formula	symmetry	theory	result
SiOF2	#52	r2SCAN+rVV10	electrons per atom (filled shells, Si 3p) 0.8; band centre from the valence band top (filled shells, Si 3p) -3.99 eV; electrons per atom (filled shells, O 2p) 5.2; band centre from the valence band top (filled shells, O 2p) -2.25 eV; electrons per atom (filled shells, F 2p) 5.6; band centre from the valence band top (filled shells, F 2p) -2.86 eV
ZnNbF6	#2	DFT (r2SCAN)	elastic constant (C45) -4.3 GPa; elastic constant (C46) 8.9 GPa; elastic constant (C56) -16.5 GPa